At the r2SCAN meta-GGA level, Y3MgIr2 [P4/mmm] shows an absorption of a small sphere in water (400 to 700 nm) of 23 μm²/μm³ and an absorption of a small sphere in water (700 to 1350 nm) of 6.8 μm²/μm³.

At the r2SCAN meta-GGA level, V6SiC4 [Cmcm] shows an absorption of a small sphere in water (400 to 700 nm) of 14 μm²/μm³ and an absorption of a small sphere in water (700 to 1350 nm) of 4.8 μm²/μm³.

According to r2SCAN meta-GGA, Ba2Rh5As4 [Fmmm] has an absorption of a small sphere in water (400 to 700 nm) of 18 μm²/μm³ and an absorption of a small sphere in water (700 to 1350 nm) of 8.2 μm²/μm³.

According to r2SCAN meta-GGA, Y3Rh2Ir [P-3m1] has an absorption of a small sphere in water (400 to 700 nm) of 25 μm²/μm³ and an absorption of a small sphere in water (700 to 1350 nm) of 5.2 μm²/μm³.

At the r2SCAN meta-GGA level, BaPd4In4 [I4/m] shows an absorption of a small sphere in water (400 to 700 nm) of 24 μm²/μm³ and an absorption of a small sphere in water (700 to 1350 nm) of 7.4 μm²/μm³.

According to r2SCAN meta-GGA, LaPd6Zn [P4/mmm] has an absorption of a small sphere in water (400 to 700 nm) of 13 μm²/μm³ and an absorption of a small sphere in water (700 to 1350 nm) of 5.1 μm²/μm³.

According to r2SCAN meta-GGA, Sc2Rh3In2 [R-3m] has an absorption of a small sphere in water (400 to 700 nm) of 18 μm²/μm³ and an absorption of a small sphere in water (700 to 1350 nm) of 6.6 μm²/μm³.

At the r2SCAN meta-GGA level, Sc4RuRh2 [R-3m] shows an absorption of a small sphere in water (400 to 700 nm) of 17 μm²/μm³ and an absorption of a small sphere in water (700 to 1350 nm) of 5.8 μm²/μm³.

At the r2SCAN meta-GGA level, ScRh5Zn4 [P4/mmm] shows an absorption of a small sphere in water (400 to 700 nm) of 19 μm²/μm³ and an absorption of a small sphere in water (700 to 1350 nm) of 6.7 μm²/μm³.

According to r2SCAN meta-GGA, YSc2Ga9 [P4/mmm] has an absorption of a small sphere in water (400 to 700 nm) of 9.6 μm²/μm³ and an absorption of a small sphere in water (700 to 1350 nm) of 3.8 μm²/μm³.

According to r2SCAN meta-GGA, Sc2Zn16Sn [R3m] has an absorption of a small sphere in water (400 to 700 nm) of 7.7 μm²/μm³ and an absorption of a small sphere in water (700 to 1350 nm) of 3.7 μm²/μm³.

According to r2SCAN meta-GGA, Zr2PtGa2 [P4/mbm] has an absorption of a small sphere in water (400 to 700 nm) of 12 μm²/μm³ and an absorption of a small sphere in water (700 to 1350 nm) of 4.3 μm²/μm³.

According to r2SCAN meta-GGA, Y3ZnAl3Si2 [P-62m] has an absorption of a small sphere in water (400 to 700 nm) of 11 μm²/μm³ and an absorption of a small sphere in water (700 to 1350 nm) of 3.4 μm²/μm³.

At the r2SCAN meta-GGA level, Y2Ni3Si5 [Ibam] shows an absorption of a small sphere in water (400 to 700 nm) of 14 μm²/μm³ and an absorption of a small sphere in water (700 to 1350 nm) of 5.9 μm²/μm³.

According to r2SCAN meta-GGA, CaCuP [I41md] has an absorption of a small sphere in water (400 to 700 nm) of 12 μm²/μm³ and an absorption of a small sphere in water (700 to 1350 nm) of 0.89 μm²/μm³.

At the r2SCAN meta-GGA level, Mg5InGa [C2/c] shows an absorption of a small sphere in water (400 to 700 nm) of 6.5 μm²/μm³ and an absorption of a small sphere in water (700 to 1350 nm) of 2.1 μm²/μm³.

According to r2SCAN meta-GGA, CaZn5 [Pnma] has an absorption of a small sphere in water (400 to 700 nm) of 12 μm²/μm³ and an absorption of a small sphere in water (700 to 1350 nm) of 4.7 μm²/μm³.

At the r2SCAN meta-GGA level, Y12Ni6Te [Im-3] shows an absorption of a small sphere in water (400 to 700 nm) of 16 μm²/μm³ and an absorption of a small sphere in water (700 to 1350 nm) of 6.2 μm²/μm³.

According to r2SCAN meta-GGA, LaNi4Zn2 [I4/mmm] has an absorption of a small sphere in water (400 to 700 nm) of 16 μm²/μm³ and an absorption of a small sphere in water (700 to 1350 nm) of 3.9 μm²/μm³.

At the r2SCAN meta-GGA level, AgAu2Sn6 [C2/m] shows an absorption of a small sphere in water (400 to 700 nm) of 10 μm²/μm³ and an absorption of a small sphere in water (700 to 1350 nm) of 2.8 μm²/μm³.

At the r2SCAN meta-GGA level, MgRhSi3 [Imm2] shows an absorption of a small sphere in water (400 to 700 nm) of 12 μm²/μm³ and an absorption of a small sphere in water (700 to 1350 nm) of 3.7 μm²/μm³.

At the r2SCAN meta-GGA level, Zr2Ni6Cu [C2/m] shows an absorption of a small sphere in water (400 to 700 nm) of 14 μm²/μm³ and an absorption of a small sphere in water (700 to 1350 nm) of 3.5 μm²/μm³.

At the r2SCAN meta-GGA level, BaRhZnGa2 [P4/mmm] shows an absorption of a small sphere in water (400 to 700 nm) of 11 μm²/μm³ and an absorption of a small sphere in water (700 to 1350 nm) of 4.0 μm²/μm³.

At the r2SCAN meta-GGA level, Y3Ni4Ge4 [Immm] shows an absorption of a small sphere in water (400 to 700 nm) of 23 μm²/μm³ and an absorption of a small sphere in water (700 to 1350 nm) of 7.8 μm²/μm³.